DFT results

| Formula | Space group | Functional | Film's extinction coefficient k at 633 nm | Film's refractive index n at 633 nm |
|---|---|---|---|---|
| MgZn2Se3 | Cc | r2SCAN with the gap of HSE06, with independent particles | 0.00 | 2.44 |
| PbReO4Cl | Pmn2_1 | r2SCAN+rVV10 with the gap of HSE06, with independent particles | 0.00 | 2.24 |
| Sr4Ti5Si4O22 | C2/m | r2SCAN with the gap of HSE06, with independent particles | 0.00 | 1.98 |
| BaCdSe2 | Pnma | r2SCAN+rVV10 with the gap of HSE06, with independent particles | 0.00 | 2.68 |
| CaPbTi2O6 | Pmc21 | r2SCAN with the gap of HSE06, with independent particles | 0.00 | 2.44 |
| sodium orthotitanate (Na4TiO4) | P-1 | r2SCAN with the gap of HSE06, with independent particles | 0.00 | 1.70 |